Calculated properties

[LDA] L12 SnPt3, Zn(Pt), substituted fraction x = 1/24 (remark: doubtful: it includes the strain energy of another functional's geometry): substitution energy = 0.1 eV
[PBEsol+DMFT] Ir2Rh (I4/mmm): calculated band gap = 0.0 eV
[BEEF-vdW] Mg4HfAg5 (P4/mmm), (101) surface, 12.5 Å film (remark: doubtful: it includes the strain energy of another functional's geometry): surface energy = 1.1 J/m2
[PBEsol] InAg2Y, film, in (110) orientation,, thickness of about 10 Å, with substitution of the outermost Ag by Cu: work function = 3.5 eV
[PBEsol] diamond cubic Si (Fd-3m), Ru substituting for Si, 1 in 54 (remark: doubtful): substitution energy = 1.2 eV
[r2SCAN] monoclinic ordered Hf0.25Ti0.75Br2.5I0.5 (#8) (remark: doubtful: it includes the strain energy of another functional's geometry): formation energy = -1.5 eV/atom
[HSE12] RuRh4Al5 (P4/mmm), (110) surface, 8.4 Å film: work function = 4.7 eV
[HSEsol] scheelite-type hafnium germanate, La(Hf), substituted fraction x = 1/4: calculated widest gap near the Fermi level = 4.917 eV, calculated gap between filled and empty levels = 0.409 eV, net spin moment of the cell = 1 μB, largest spin moment on one atom = 0.326 μB
[HSE06] Au3Rh2Y3, film, in (10-10) orientation,, ~12 Å thick, indexed on the ordered crystal's axes, outermost Rh replaced by Co: calculated band gap = 0.0 eV
[r²SCAN+D3(BJ)-ATM] tetragonal Au2Nb (#139): density of states within about 0.4 eV of the Fermi level = 0.654 states/eV per atom
[r2SCAN] Sr3In4Al2 (C2/m), (010) surface, 7.3 Å film: surface energy = 0.8 J/m2
[N12] Ni6CuGe (P-6m2), neutral Ni vacancy (site 2 of 2), 24-atom cell (remark: doubtful): net spin moment of the cell = 2.586 μB